DFT results

LaAuGe (P63mc) / r2SCAN / formation energy per atom: -0.98 eV per atom
CuPdO2 (Pmna) / r²SCAN+U / formation energy per atom: -0.77 eV per atom
S (P3_121) / r²SCAN+D4 / formation energy per atom: 0.04 eV per atom [measured: S (monoclinic, P21/c): formation enthalpy = 0.297 kJ/mol (298 K, relative to rhombic sulfur)]
Al2Ir3Mn2 (I4/mmm) / r2SCAN / formation energy per atom: -0.76 eV per atom
CaAg4O3 (P1) / r2SCAN / formation energy per atom: -0.88 eV per atom
FePd6Au (I41/amd) / r2SCAN / formation energy per atom: -0.10 eV per atom
Ga3Br5 (Cc) / r²SCAN+rVV10 / formation energy per atom: -0.75 eV per atom
CaAg2WS4 (Pma2) / r2SCAN / formation energy per atom: -0.90 eV per atom
Sn2In2O5 (P2_1/c) / r²SCAN+rVV10 / formation energy per atom: -1.66 eV per atom
TiFeBe4 (F-43m) / r2SCAN / formation energy per atom: -0.30 eV per atom
GaCuO3 (R-3) / r2SCAN / formation energy per atom: -1.28 eV per atom
WAlSr3N5 (P-1) / r2SCAN / formation energy per atom: -1.20 eV per atom